First-principles data

At the r²SCAN+SOC level, the (100) surface plane of Sr-Au-Zn compound SrAuZn3 (I4mm) (8.5 Å thick) shows a density of states within about 0.2 eV of the Fermi level of 0.525 states/eV per atom.
According to r²SCAN, the (110) surface plane of Co-Al compound Co8Al (I4/mmm) (10.5 Å thick) has a density of states within about 0.2 eV of the Fermi level of 0.628 states/eV per atom, a spin polarisation near the Fermi level of -48.99 % and a largest spin moment on one atom of 1.937 μB.
At the HSE06 level, the (100) surface plane of Pt-Pd compound PtPd5 (C2/m) (9.0 Å thick) shows a density of states within about 0.2 eV of the Fermi level of 1.125 states/eV per atom.
At the GGA-PBEsol level, the (001) surface plane of Pd-Au compound Pd4Au3 (Immm) (9.9 Å thick) shows a density of states within about 0.2 eV of the Fermi level of 1.220 states/eV per atom.
According to GGA-PBEsol, the (010) surface plane of Ta-W-Mo compound Ta3W2Mo3 (Immm) (6.7 Å thick) has a density of states within about 0.2 eV of the Fermi level of 0.938 states/eV per atom.
According to r²SCAN+SOC, the (100) surface of HfV2P (Cmcm) (8.3 Å film) has a density of states within about 0.2 eV of the Fermi level of 0.741 states/eV per atom.
According to GGA-PBEsol, the (100) surface plane of Ca-Ir-Ga compound CaIrGa3 (I4mm) (6.3 Å thick) has a density of states within about 0.2 eV of the Fermi level of 0.537 states/eV per atom.
According to HSE06, the W-Ru-Zn compound WRu2Zn (P4/mmm) has a density of states within about 0.2 eV of the Fermi level of 0.396 states/eV per atom and a mean Fermi velocity of 4.277 10⁵ m/s.
At the r²SCAN level, SrNiSi3 (I4mm) shows a density of states within about 0.2 eV of the Fermi level of 0.302 states/eV per atom.
At the LDA level, the (010) surface of Sr2AgAl (P21/m) (7.0 Å film) shows a density of states within about 0.2 eV of the Fermi level of 0.755 states/eV per atom.
According to r²SCAN, the Mg-Ag-Zn compound MgAgZn2 (I-4m2) has a density of states within about 0.2 eV of the Fermi level of 0.229 states/eV per atom and a mean Fermi velocity of 11.63 10⁵ m/s.
At the GGA-PBEsol level, the (010) surface plane of ordered Ta0.5Nb0.5NiAl2 (Cm) (7.5 Å thick) shows a density of states within about 0.2 eV of the Fermi level of 0.768 states/eV per atom.